Q: What does r²SCAN give for a BeTa2(101) slab (#140)?
A: The WF is 4.05 eV.

Q: What does HSEsol give for Ge(TeO3)2 (P21/c)?
A: The formation energy is -1.29 eV atom⁻¹.